Simulation summary

When cleavage through a sheet of Sb on Cu sites in the (100) plane of cubic Cu (Fm3̄m, No. 225) (3.92 Sb atoms/nm² (1 per 4 primitive surface cells), charge-neutral supercell, cleaved between atomic layers 1.79 Å apart) is calculated with RPBE on rescaled r²SCAN geometries (remark: not checked against measurements), the change in the rigid work of separation per Sb atom (from the pure crystal's) is -1.13 eV, the peak traction (in rigid separation, estimated at r2SCAN's peak opening) is 14.1 GPa and the relative change in the peak traction (from the pure crystal's, estimated at r2SCAN's peak opening) is -22.6 %.